First-principles data

Crystal	Symmetry	System	experimental value	Method	Remark	Result
B2PSb	R3m, no. 160	-	-	MACE-MPA-0+D3(BJ) (machine-learned potential)	without LO-TO splitting	top optical phonon 590 cm-1
Au3Ag	I4/mmm, no. 139	-	-	WC	-	volume 17.0 Å³/atom
HfAu5	P-62m, no. 189	-	-	optB88-vdW	-	density of states within about 0.2 eV of the Fermi level 0.574 states/eV per atom
ZrS2	Cmc21	-	ZrS2 (phase not stated): band gap 1.68 eV (single crystal, 298 K, indirect, E perpendicular to c, optical transmission)	SCAN+rVV10	-	computed band gap 1.33 eV
NbW4Mo	C2/m, no. 12	under uniaxial strain of +3% in the [010] direction, other dimensions fixed	-	r²SCAN	-	mean distance to the nearest neighbour 2.747 Å; shortest distance from Nb to its first shell of neighbours 2.752 Å; longest distance from Nb to its first shell of neighbours 2.823 Å
K2Na2MgZn3P4	Fmm2	+3% uniaxial strain along [100]	-	r²SCAN+D3(BJ)-ATM	-	energy relative to the unstrained cell 4.549 meV/atom; uniaxial stress, positive in tension 2.234 GPa
Ca2AuIn3	Cm, no. 8	-	-	r²SCAN	-	phonon-limited resistivity at 300 K 25.3 μΩ cm
ZrMoZn4	F-43m, no. 216	-	-	GGA-PBEsol	-	density of states within about 0.2 eV of the Fermi level 0.441 states/eV per atom; shear modulus (Hill average) 88.37 GPa; Young's modulus (Hill average) 221.9 GPa; elastic constant C11 270.6 GPa; elastic constant C12 91.81 GPa; elastic constant C44 87.69 GPa
ordered RbBr0.5I0.5	R-3m, no. 166	-	-	HSE06	-	lowest optical phonon at the zone centre (negative if imaginary) 53.20 cm⁻¹
HfTi2C2	R-3m, no. 166	-	-	r²SCAN	-	lattice constant a 3.163 Å; lattice constant c 22.76 Å; density 7.536 g/cm³; mean distance to the nearest neighbour 2.150 Å
In4As3Sb	P3m1	-	-	PET-OMat-S (machine-learned potential)	-	volume 31.4 Å³/atom
RuRh4Ti5	P4/mmm, no. 123	-	-	r²SCAN	-	lowest optical phonon at the zone centre (negative if imaginary) 59.33 cm⁻¹
AuPd2Sn	P3m1, no. 156	-	-	GGA-PBEsol	-	bulk modulus 127 GPa
MoSi2-type Au2Al	I4/mmm, no. 139	(001) biaxial strain, ε = -1%	-	SOGGA	without LO-TO splitting	top optical phonon 222 cm-1
Ni4LiCu	P2/m, no. 10	-	-	mBEEF	-	density of states within about 0.4 eV of the Fermi level 0.623 states/eV per atom; spin polarisation near the Fermi level -51.90 %; largest spin moment on one atom 0.734 μB
SbPO2F6	P-1	-	-	r²SCAN+rVV10	-	volume 13.6 Å³/atom